Computed values

Rb2CrO4 (space group #62); HSE06 with independent particles; Abbe value based on the HSE06 electronic structure 22.5; HSE06 high-frequency dielectric constant in the independent-particle approximation 3.23; absorption coefficient α at λ = 193 nm from the HSE06 band structure 49.78 per μm
K3GaO3 (space group #12); HSE06 with independent particles; Abbe value based on the HSE06 electronic structure 37.0; HSE06 high-frequency dielectric constant in the independent-particle approximation 2.65; absorption coefficient α at λ = 193 nm from the HSE06 band structure 14.29 per μm